According to RPBE on r²SCAN geometries, dissolved K in zirconium disilicide (space group Cmcm) (rich limits set by the pure elements or spontaneous vacancies, ignoring other compounds) (remark: the same calculation in r2SCAN missed its lab check) has an equilibrium activation energy Q for diffusion via Si vacancies in the Zr-rich limit, measured from its lowest-energy site of 0.75 eV and a Si-rich equilibrium activation enthalpy of diffusion via V_Si, with its most stable site as the zero of energy of 2.66 eV. At the r²SCAN on HSE06 geometries level, a defect pair of a boron atom occupying a silicon lattice site and a phosphorus atom occupying a silicon lattice site in disilicon dinitride oxide (space group Cmc2₁) (charge +1, spin 1/2, about C1 symmetry, nucleus: P with 1 O at 1.56 Å and 3 N at 1.63 to 1.66 Å, part of the defect, 4.17 Å from the atom with the most spin) (remark: not fully relaxed; the isotropic part lacks core polarization) shows a ³¹P isotropic hyperfine interaction a_iso of 3.27 MHz and a ³¹P anisotropic hyperfine coupling constant b (A∥ = a + 2b) of 0.75 MHz. At the HSE06 on r²SCAN geometries level, beryllium-doped SiGe (F-43m) with a dopant concentration of 7.3×10²⁰ atoms/cm³ (3.12% of the germanium replaced) (ordered alloy, periodic array of neutral dopants, at the undoped r2SCAN lattice, no spin-orbit coupling) (remark: this method missed its lab check) shows a computed bandgap shift upon doping, measured between the host-like band edges of -0.133 eV. At the harmonic transition-state theory on r²SCAN+rVV10//rev-vdW-DF2 level, the reaction Ru(Me-amd)2(CO)2* → Ru(CH3NC(CH3)NCH2)(Me-amd)(CO)2* + H* on Al/Ru-terminated RuAl(110) (Me-amd: N,N'-dimethylacetamidinate) (remark: the same calculation in rev-vdW-DF2 missed its lab check on barriers; the slab's lower magnetic state isn't used) shows a log10 of the forward rate coefficient in s⁻¹ at 200 °C of 11.0, a log10 of the forward rate coefficient in s⁻¹ at 300 °C of 11.3, a log10 of the forward rate coefficient in s⁻¹ at 400 °C of 11.6, a log10(k_rev/s⁻¹) at 300 °C, per site at unit coverages of 0.5 and a log10 γ at 300 °C, γ = reaction probability per gas-surface collision of 0.0. At the ωB97X-D3(BJ) level, the transition state of the gas-phase protolysis Ru(C2H5)Cp(CO)2 + CH3SH → Ru(C2H5)(CH3S)(CO)2 + CpH (singlet path) shows an abs(ν_imag) of 1141 cm-1 and an overall charge on the first reactant's atoms by Hirshfeld (stockholder) partitioning of -0.02 e. At the RPBE level, SiO2 (space group P41212) (α-cristobalite structure, in shear on (010) along [100], other stresses relaxed) shows a Cauchy shear stress at 42% shear strain of 11.3 GPa, a Cauchy shear stress at 45.5% shear strain of 12.4 GPa, a Cauchy shear stress at 49% shear strain of 13.6 GPa and a Cauchy shear stress at 52.5% shear strain of 14.7 GPa. According to r2SCAN, As on O's site in bixbyite In2O3 (space group Ia-3) (net spin 0 μB at charge +3 and 1 μB at charge +2, in a metastable form at charge +3) (remark: it has rearranged away from the named sites; a lower electronic state was found; one charge is never the lowest (negative U); one vibration describes it poorly; such values missed their lab check) has a Huang–Rhys factor S for relaxation in charge state +3 from the geometry of charge state +2 of 36, an energy of the effective phonon mode at charge +3, 1D configuration coordinate for the +3/+2 transition of 48 meV and an energy of the effective phonon mode at charge +2, 1D configuration coordinate for the +3/+2 transition of 33 meV. At the PBEsol on HSE06 geometries level, a defect pair of a gallium atom occupying an aluminum lattice site and a silicon atom occupying an aluminum lattice site in α-alumina (charge 0, spin 1/2, about C3 symmetry, nucleus: Ga with 3 O at 1.96 Å, part of the defect and with the most spin) (remark: this charge is never the stable one) shows a C_Q(⁶⁹Ga) of 34.0 MHz and a ∫(ρ↑ − ρ↓) dV over the atom's Voronoi cell of 0.391 electrons. At the rev-vdW-DF2 level, chd adsorbed on Rh(111) precovered with 1.3 hfac per nm² (1.57 nm² cell, chd: 1,3-cyclohexadiene, hfac: hexafluoroacetylacetonate) (remark: this method missed its lab check on clean surfaces; the clean surface's cell may differ in width) shows a coverage-induced change in adsorption energy from the clean surface (positive if weaker) of -0.23 eV. According to r²SCAN ΔSCF, an In atom (with a share of the trapped electrons; neighbours O at 2.15, 2.17 and 2.26 Å; nearest metal Zn at 2.52 Å; 2.68 Å from the defect) at interstitial H (charge -1; as a hydroxyl; nearest metals In at 2.4 Å, In at 2.7 Å, In at 2.7 Å, In at 3.0 Å and Ga at 3.2 Å) in amorphous In-Ga-Zn oxide (In:Ga:Zn = 3:1:1) (remark: not checked against measurements; a learned potential made the glass; the structure isn't a minimum in HSE06; it may ionize in a larger cell; metals trap two of the electrons, and in HSE06 such forms are almost never as stable as charge +1; without the cell's charged background, about 0.2 eV higher per unit of positive charge) has a ΔBE(In 3d) relative to the In mean in the defect-free film of -0.31 eV. According to rev-vdW-DF2, Co_3/TiO₂(110) (rutile, clean surface) (lowest form found, unreacted with the surface) (remark: the same calculation in r2SCAN+rVV10 missed its lab check; an atom lies within the surface; the lowest form lies wholly beneath the top layer; another search's cluster is lower in this method; depends on the slab's thickness) has a per-atom dissociation energy of the supported cluster into isolated adatoms of -0.15 eV, a detachment energy of one atom to an isolated adatom of -0.21 eV, an excess energy per atom relative to the bulk metal of 2.02 eV and a binding energy per atom relative to free atoms (positive = bound) of 3.15 eV. At the HISS level, interstitial O near the interface of amorphous Al2O3 on bixbyite In2O3(001) (0.0 Å into the amorphous Al2O3 from interface 2, bonded to 1 Al + 1 In + 1 O at charge +2, bonded to 4 In at charge -2, Fermi level at the VBM of bixbyite In2O3, against O2 molecules) (remark: one site in one model; the defect moves or rebonds away from this site; its depth differs with its charge; not checked against measurements) shows a formation energy (q = -1) of 4.87 eV and a formation energy (q = -2) of 7.43 eV. According to ωB97M-V//ωB97X-D3(BJ), the gas-phase abstraction Pt(acac)2 + O → Pt(CH3C(O)CHC(CH2)O)(acac) + OH (acac: acetylacetonate) (remark: this method missed its lab check on activation energies) has an activation enthalpy ΔH‡ at 298 K for the triplet pathway from isolated reactants of 18.9 kJ/mol. According to r2SCAN, O solute atom at a CSL interface of Cu(111) and Mo(110) (one solute atom per 1.11 nm², matched at 10:8 surface cells, rotated by 5.3°, Mo strained by 0.3% and -1.7%) (remark: not checked against measurements; an idealized interface, with no sites tried inside the Mo) has a min E_seg vs. interstitial solute in bulk Cu (E_seg < 0: segregation favored) of -1.61 eV. According to HSE06 on r²SCAN geometries, interstitial He at the Lomer edge dislocation in germanium (space group Fd3̄m) (Burgers vector 1/2⟨110⟩, line along ⟨110⟩, glide plane (001), core structure: 5/7 ring, one defect per 16.1 Å of line) (remark: the same calculation in r2SCAN missed its lab check in Si; an electronic state is unsure; the crystal between the cell's cores is strongly sheared) has a binding energy to the dislocation (positive = attractive) at a Fermi level 0.05 eV above the VBM of 0.54 eV and a binding energy to the dislocation (positive = attractive) at a Fermi level 0.14 eV above the VBM of 0.54 eV. At the r²SCAN+rVV10//rev-vdW-DF2 level, the reaction 1/2 Ni(s) + HI(g) → 1/2 NiI2(s) + 1/2 H2(g) (remark: not checked against measurements) shows an electronic energy change of the reaction, ΔE of -0.88 eV, a reaction Gibbs energy at 200 °C with all gaseous species at partial pressures of 1 bar of -0.43 eV, a reaction Gibbs energy at 300 °C with all gaseous species at partial pressures of 1 bar of -0.34 eV and a reaction Gibbs energy at 400 °C with all gaseous species at partial pressures of 1 bar of -0.26 eV. According to PBEsol, a stepped V(110) surface with a single Cu adatom at a close-packed step has a shortest distance to an V atom at the bottom of the step of 2.40 Å, a Bader charge at the foot of the step of -0.58 e and a Hirshfeld spin moment, absolute value, at the step's foot of 0.00 Bohr magnetons. According to r2SCAN, an O atom (bonded to 2 In and 1 Zn; to 2 In, 1 Ga and 1 Zn without the defect; 2.61 Å from the defect) at an O vacancy with one H 3.4 Å away (charge -1; as H on metal; the missing O was bonded to 2 In, 1 Ga and 1 Zn; the metals nearest to the vacant site are In at 1.5 Å, In at 1.8 Å, In at 2.6 Å, In at 2.8 Å and Ga at 3.4 Å) in amorphous multicomponent oxide with In, Ga and Zn cations in a mole ratio of 2:3:1 (remark: not checked against measurements; a learned potential made the glass; metals trap two of the electrons, and in HSE06 such forms are almost never as stable as charge +1; without the cell's charged background, about 0.2 eV higher per unit of positive charge; with the core hole its sign may differ) has an O 1s BE shift (initial state only) vs. mean O BE of the defect-free film of -0.55 eV and a ΔE_B(O 1s, initial state) with respect to the same site in the defect-free cell of -0.49 eV. According to r²SCAN ΔSCF on r²SCAN+rVV10 geometries, a Cl atom (in CH3Cl2Si; bonded to Si; one of 2 alike) of reacted SiMeCl3 (split into CH3Cl2Si (on O) and Cl (on Hf)) on amorphous HfO₂ with a surface OH density of 6.7 nm⁻² (coverage 0.84 per nm²) (remark: its lab check passed, but had no case like this; one small patch, and a learned potential made the glass; other products may be lower) has a Cl 2p3/2 BE (vs. E_vac of the adsorbate-free surface, one-point calibration to experiment) of 204.86 eV. At the r²SCAN+rVV10 level, the reaction Al-N + H2 → Al-H + H-N of one molecule with one Al-N bond in Al₃O₃N in the amorphous state (lowest found in a search over such bonds) (remark: this method missed its lab check on reaction energies; a learned potential made the glass; the search is unsure in glasses with a metal) shows an energy of reaction from the separated gas molecule and glass, negative when energetically favored of 0.02 eV. According to HSE06, a defect pair of a titanium atom occupying an aluminum lattice site and interstitial hydrogen in wurtzite aluminum nitride (space group P6₃mc) (charge -2, spin 1, about Cs symmetry, nucleus: Ti with 1 H at 1.76 Å and 4 N at 2.11 to 2.19 Å, part of the defect and with the most spin) has a ∫(ρ↑ − ρ↓) dV over the atom's Voronoi cell of 1.512 electrons, a local s-channel spin population (PAW-sphere projection) of 0.011 electrons, a N_p↑ − N_p↓ in the atom's PAW sphere of 0.014 electrons and a d-orbital spin population in the atom's PAW sphere of 1.431 electrons. According to harmonic transition-state theory on rev-vdW-DF2, the reaction SiH3Cl* → SiH2Cl* + H* on Si-terminated IrSi(011) (axes b < a < c) precovered with 4.4 PF3 per nm² (1.57 nm² cell) (remark: this method missed its lab check on clean surfaces' barriers) has a log10 of the forward rate coefficient in s⁻¹ at 200 °C of 9.1, a log10 of the forward rate coefficient in s⁻¹ at 300 °C of 9.4, a log10 of the forward rate coefficient in s⁻¹ at 400 °C of 9.6 and a log10(k_rev/s⁻¹) at 300 °C, per site at unit coverages of 5.1. At the G0W0@ωB97X-D3(BJ)//ωB97X-D3(BJ) level, gaseous MoF5(NHMe) (name: pentafluoro(methylamido)molybdenum) (remark: not checked against measurements) shows a binding energy of occupied level 13, counted from the highest, with levels of like energy grouped of 17.0 eV, a binding energy of occupied level 14, counted from the highest, with levels of like energy grouped of 17.5 eV, a binding energy of occupied level 15, counted from the highest, with levels of like energy grouped of 18.3 eV, a binding energy of occupied level 16, counted from the highest, with levels of like energy grouped of 18.6 eV, a binding energy of occupied level 17, counted from the highest, with levels of like energy grouped of 23.1 eV and a binding energy of occupied level 18, counted from the highest, with levels of like energy grouped of 28.8 eV. At the LAK on r²SCAN geometries level, an O atom (bonded to 3 Ga; 2.69 Å from the defect) at interstitial H (charge -1; as H on metal; nearest metals Ga at 1.6 Å, Ga at 1.8 Å, Ga at 2.9 Å, Ga at 3.1 Å and In at 3.2 Å) in amorphous In-Ga-O with In:Ga = 1:2 (remark: such values missed their lab check; a learned potential made the glass; usually not the lowest form at this charge; includes a lasting rearrangement of the glass) shows a ¹⁷O quadrupole coupling constant (C_Q) of 5.67 MHz. According to DD-RSH-CAM + a hydrogenic model with r²SCAN's band mass, a selenium atom occupying a phosphorus lattice site in ordered In₀.₂₅Al₀.₇₅P (space group P4̄3m) (an ordered alloy) (remark: this method missed its lab check) has a (+1/0) CTL above the VBM of 2.47 eV and a (+1/0) CTL below the CBM of 0.08 eV. According to HSE06-D3(BJ)//r²SCAN+rVV10, the reaction Hf(OCH3)3* + F* → Hf vacancy + HfF(OCH3)3(g) at a top Hf atom (originally bonded to 6 F; already out on the surface, 6.3 Å from its lattice site) on F-terminated m-HfO₂(1̄11) (18.3 F nm⁻²) (in a rebuilt form of the surface, 1.31 nm² cell) (remark: not checked against measurements; includes a rearrangement of the surface; the surface has many rebuilt forms, and lower ones may exist; the surface is metastable, as it has a lower form) has a ΔE_des of the etch product of 3.27 eV. According to r²SCAN+rVV10, a C atom (in C5H7O2; bonded to H and 2 C, and to C of the surface) of reacted acetylacetone (enol) (split into C5H7O2 (on C and Si) and H (on C)) on clean hexagonal 4H-SiC(112̄0) (coverage 0.93 per nm²) (remark: other products may be lower) has a length of the C–H bond of 1.09 Å, a bonded C–C distance of 1.53 Å, a d(C–C) to the surface of 1.53 Å and a height z (z = 0 at the top heavy atom of the adsorbate-free surface) of 1.4 Å. At the r2SCAN level, oxygen vacancy near the Al₂SiO₅/GaN(0001) interface (2.6 Å into the amorphous Al2SiO5 from interface 1, the Ga face, (0001), of GaN against Al2SiO5, at a site bonded to 2 Si) (remark: one site in one model; a nearby site is lower; a lower state of another sort isn't counted; includes a wider rearrangement of the stack; not converged with the cell's size; a lower structure may be missing; the same calculation in HSE06 missed its lab check) shows an effective correlation energy U_eff at charge state +1 of -0.35 eV. At the optB86b-vdW on r²SCAN geometries level, dissolved Rh in zirconium carbide (space group Fm3̄m) (rich limits set by the pure elements or spontaneous vacancies, ignoring other compounds) (remark: the same calculation in r2SCAN missed its lab check; this route is in doubt) shows a Zr-rich equilibrium activation enthalpy of diffusion via V_Zr, with its most stable site as the zero of energy of 11.55 eV and an equilibrium activation energy Q for diffusion via Zr vacancies in the C-rich limit, measured from its lowest-energy site of 9.85 eV. At the LAK with a full core hole on r²SCAN geometries level, an O atom (neighbours Ga at 1.86 Å (which has 5 O), Ga at 1.89 Å (5 O), In at 2.11 Å (6 O)) in amorphous In-Ga-O with In:Ga = 1:5 (defect-free, quenched sample 4, 1 eV broadening, energy scale calibrated to ZnO's measured peak) (remark: not checked against measurements; a learned potential made the glass) shows an absolute height of the 1st of 2 peaks in the oxygen K-edge absorption spectrum of 1.16 Mb and a peak absorption cross section at the oxygen K edge (2nd peak out of 2) of 0.93 Mb. At the RPBE on rescaled PBEsol geometries level, the solute Ru on the (110) surface of W (space group Im-3m) (unreconstructed, with the step along [1-11], on the vicinal (5 4 -1) surface with terraces 11.6 Å wide, one Ru per 8.2 Å of step, with Ru as an adatom on the terrace) shows a local magnetic moment on Ru of 0.0 Bohr magnetons. At the HSE06 ΔSCF level, an O atom (bonded to 3 Al at 1.77 to 1.82 Å; 2.3 Å from the defect's centre; 2.8 Å into the amorphous Al2O3 from the interface) at an O vacancy (charge +1; spin moment 1 μB; 4.4 Å into the amorphous Al2O3 from the interface) in a stack of β-Ga₂O₃(2̄01) capped with amorphous Al₂O₃ (remark: atoms' shifts narrowly missed their lab check; one small model of the interface; the glass has partly ordered; the mean of any spin-split line; includes this model's interface dipole) shows an O 1s XPS binding-energy shift relative to the mean peak position in defect-free β-Ga₂O₃ of 1.23 eV.